crystal; space group; system; functional; remark; result
clean GaAs(110) surface; -; "O atom (bonded to C; one of 2 alike) of intact adsorbed CoCp(CO)2, coverage 0.74 × 10¹⁴ cm⁻²"; PBEsol ΔSCF on r2SCAN+rVV10 geometries; "its lab check passed, but had no case like this; less sure, as electrons probably drifted into a level that the hole pulls down"; binding energy Eb of the oxygen 1s level with respect to the vacuum level of the surface without adsorbates (calibrated to one measured line) 538.62 eV
C-doped Σ19 (116)[1-10] symmetric tilt grain boundary of bcc W; -; interstitial segregant, 3.23 atoms/nm² of boundary; DFT (r2SCAN); -; "minimum C-W distance 2.24 Å; Bader charge on the carbon solute -1.67 e; normal expansion relative to the clean grain boundary 0.02 Å"
IrSi (iridium monosilicide); Pnma; one F atom captured by the Si monovacancy, nearest neighbors of F: 4 Ir; PBEsol on rescaled r2SCAN geometries; not checked against measurements; "vacancy trapping energy of interstitial fluorine neglecting zero-point energy (positive when trapping is favorable) 2.14 eV; trapping energy of interstitial fluorine at the vacancy (positive if trapping is favourable, including r2SCAN zero-point energy) 2.17 eV"
3-atom Ta nanocluster on the (101) face of α-cristobalite SiO2 carrying 2.4 Me3SiO groups/nm² and 2.4 OH groups/nm²; -; most stable configuration found, no reaction with the surface; r2SCAN+rVV10; "this method missed its lab check; an atom lies within the surface; rests on an intact structure that is metastable against reacting with the surface"; "energy gain per atom on clustering of isolated adatoms (positive if clustering is favourable) 3.12 eV; E/atom above the bulk metal 4.35 eV; per-atom atomization energy of the supported cluster, to free atoms and the bare surface 3.95 eV"